DFT-LDA gives fcc zirconium(001) surface (4.5 Å slab) a density of states within about 0.2 eV of the Fermi energy of 1.434 states/eV per atom.
DFT (PBEsol) gives RbMnTe₂ (space group I4̄m2) a net magnetization of 1.0 μB per atom.
DFT (PBE) predicts that PtNiAl₂ (space group Pmn2₁) has a density of states within about 0.4 eV of the Fermi energy of 0.363 states/eV per atom.
DFT-LDA predicts that face-centered cubic copper(110) surface (5.0 Å slab) has a density of states within about 0.2 eV of the Fermi energy of 0.341 states/eV per atom.
r2SCAN+D3(BJ) gives a neutral missing tin atom in a sheet of ZrSnTe₄ (36-atom host supercell) a density of states within about 0.4 eV of the Fermi energy of 0.275 states/eV per atom.
HSE06 hybrid DFT gives diamond cubic elemental silicon a calculated minimum direct band gap of 3.331 eV. As measured, Si (Fd-3m) has a smallest direct gap of 3.4 eV (300 K).
SevenNet-l3i5+D3(BJ) (machine-learned potential) predicts that an oxygen-for-fluorine substitution (site 4 of 4) in GaAl₂F₉ (space group Cmmm) (substituted fraction x = 1/18) has a substitutional energy of 3.7 eV.
DFT (PBEsol) gives YBi₃Se₄ (space group Pm3̄m) a theoretical density of 7.888 g cm⁻³, an average distance from each atom to its closest neighbor of 3.006 Å, an a-axis lattice constant of 6.011 Å, a mean Bi–neighbor distance (6 nearest neighbors) of 3.006 Å and a mean Y–neighbor distance (6 nearest neighbors) of 3.006 Å.
SCAN predicts that a neutral hydrogen interstitial defect in Ag₂CdO₄ (space group I4₁/amd) (28-atom host supercell) (remark: doubtful: the moment doesn't fit the electron count, so bands are partly filled on this k-mesh) has a calculated largest E_g near the Fermi energy of 0.686 eV and a calculated energy gap between occupied and unoccupied states of 0.000 eV.
DFT (PBE) predicts that 2H-BaMnO3 (space group P63/mmc) (remark: not the ground state) has a net magnetization of 0.6 μB per atom.
PBE+D3(BJ) gives Hg₃S₂Te(112̄0) surface (space group P3m1) (4.4 Å slab) a conduction band minimum below the vacuum level of 4.1 eV.
DFT (PBEsol) gives Ag₂In₂TeSe₃ (space group Fmm2) a calculated bandgap of 0.0 eV.
DFT (PBE) predicts that the (010) surface of GeSi2N4 (space group P21/m) (6.0 Å film) has an average distance from each atom to its closest neighbor of 1.698 Å, an extent of the slab's atomic coordinates along the surface normal of 4.968 Å and a shortest interatomic contact of 1.617 Å.
DFT-LDA gives a mercury-for-indium substitution (site 1 of 2) in ordered In₀.₅Ga₀.₅P (space group R3m) (substituted fraction x = 1/8) (remark: doubtful: it includes the strain energy of another functional's geometry) a substitutional energy of 1.1 eV.
MACE-MPA-0 (machine-learned potential) predicts that a neutral missing germanium atom (site 3 of 9) in ordered Sn₀.₁Ge₀.₉ (space group Cm) (30-atom host supercell, Sn-rich regime) has a defect formation energy of 0.5 eV.
DFT (PBEsol) gives marcasite-type chromium diantimonide(010) surface (13.5 Å slab) a WF of 4.6 eV.
MACE-MPA-0 (machine-learned potential) gives SOD-magnesium monoxide(001) surface (9.4 Å slab) a surface energy of 2.1 J m-2. As measured, MgO (Fm-3m) has a surface energy of 1.2 J/m² ((001) face, extrapolated to 0 K, cleavage or contact angle).
DFT-LDA gives a neutral O vacancy in beta-MnO2 (space group P42/mnm) (24-atom cell, Mn-rich) (remark: doubtful: it includes the strain energy of another functional's geometry) a defect formation energy of 0.7 eV.
DFT-LDA gives Fe₃Ge(111) surface (space group Pm3̄m) (6.2 Å slab) a net magnetization of 1.7 μB per atom.
PBEsol0 gives YSc₂In₂N₅(010) surface (space group Imm2) (6.9 Å slab) a calculated minimum direct band gap of 2.450 eV.
SevenNet-0 (machine-learned potential) gives CsRbSnBr₂Cl₄ (space group I4̄m2) a highest Γ-point phonon frequency of the simulation cell of 268.0 cm⁻¹ and an energy of mixing ΔE_mix (reference states: CsRbSnBr₆ and CsRbSnCl₆, both in space group F4̄3m) of 1.902 meV/atom.
optB88-vdW gives TiMoS₄ (space group Cm) a density of states within about 0.4 eV of the Fermi energy of 0.303 states/eV per atom.
SevenNet-l3i5 (machine-learned potential) gives InSc3O6 (space group R3) a V/N of 12 Å³/atom.
DFT (PBE) predicts that a two-dimensional (2D) nanosheet of HfZr₂Se₅Te (space group Cm) (N = 2 layers) (remark: doubtful: the average over energy may be far from the value at the Fermi level itself, and can even change the other way) has a density of states within about 0.2 eV of the Fermi energy of 0.121 states/eV per atom.
PET-OMAD-S (machine-learned potential) gives KWO₃ (space group Pm3̄m) a V/N of 12 Å³/atom.
DFT (PBE) gives AlB₂P₂Sb(112̄0) surface (space group P3m1) (3.6 Å slab) a calculated bandgap of 1.3 eV.
DFT (PBE) predicts that a titanium-for-vanadium substitution in Li₂CuVS₄ (space group P4̄2m) (substituted fraction x = 1/4) (remark: doubtful: the moment doesn't fit the electron count, so bands are partly filled on this k-mesh) has a total magnetic moment per cell of 0.518 μB and a largest local magnetic moment (spin contribution) of 0.072 μB.
PET-MAD-S 1.6 (machine-learned potential) predicts that β-tritin tetranitride (space group P6₃/m) has a lowest zone-centre optic mode frequency (negative when imaginary) of 41.84 cm⁻¹.
DFT (PBE) gives a zinc-for-silicon substitution (next to 2 Si, 2 Ti and 3 Zr) in Zr₂TiPtSi₄ (space group Pm) (with 25% zinc) an a-axis lattice constant of 5.267 Å, a unit-cell parameter b of 3.810 Å, a unit-cell edge length c of 6.642 Å, a mean dopant–neighbour distance over the 7 closest atoms of 2.690 Å and a per-atom volume change ΔV/V_0 of -1.395 %.
PBE+D3(BJ) predicts that an arsenic-for-selenium substitution (site 1 of 6) in TiSnPtSe₆ (space group P3m1) (substituted fraction x = 1/24) has an a-axis lattice constant of 3.717 Å, a unit-cell edge length c of 16.54 Å, a mean dopant–neighbour distance over the 3 closest atoms of 2.667 Å and a per-atom volume change ΔV/V_0 of -1.055 %.
r2SCAN+rVV10 predicts that ordered Si₀.₅Ge₀.₅(001) surface (space group C2/c) (7.2 Å thick hydrogen-passivated film) has a calculated bandgap of 1.2 eV. In experiments on Si0.5Ge0.5 (alloy, amorphous), the optical gap is 1.45 eV (film, hydrogenated a-Si,Ge:H, about 50 at.% Ge, glow discharge, Tauc plot).
DFT (PBEsol) gives a tin-for-indium substitution (next to 3 P and 1 Sb) in ordered InP₀.₅Sb₀.₅ (space group P3m1) (substituted fraction x = 1/18) an a-axis lattice constant of 4.393 Å, a unit-cell edge length c of 7.186 Å, a mean dopant–neighbour distance over the 4 closest atoms of 2.711 Å and a per-atom volume change ΔV/V_0 of 0.682 %.